First-principles data

Crystal & Symmetry & Theory & Result \\
\hline
monoclinic NaTl$_3$Te$_2$ & No. 12 & phonons at Γ and the response to a field (r²SCAN+rVV10) & zero-frequency dielectric constant ε(0) given to AMSET 18.1; effective polar-mode energy E$_{po}$ 12 meV \\
orthorhombic Sr$_3$Ag$_4$Ga$_4$ & No. 71 & DFT-r2SCAN & theoretical density 6.07 g/cc; signed distance to the hull of all other phases (positive above) 55 meV/atom; E$_{coh}$ per atom 2.93 eV atom⁻¹; Fermi-level density of states 0.53 per eV per atom \\